Ni3FeTmB4 (space group Pmm2, orthorhombic); GGA-PBE; E_f -0.47 eV per atom
BaHgSe2 (space group Pnma); r2SCAN+rVV10; E_f -1.33 eV per atom
RhScY2Se6 (space group P21/c, monoclinic); r²SCAN; E_f -1.64 eV per atom
Ti2Mg2Bi2O9 (space group Pbam, orthorhombic); r²SCAN; E_f -2.58 eV per atom
Au2PtLa3As3 (space group P-6m2, hexagonal); r²SCAN; E_f -1.25 eV per atom
RbSrAs (space group P4/nmm); r2SCAN+rVV10; E_f -0.97 eV per atom
CuSrSi (space group P63/mmc, hexagonal); r²SCAN; E_f -0.38 eV per atom
Co2Sr2O5 (space group Pbam, orthorhombic); PBE+U; E_f -2.01 eV per atom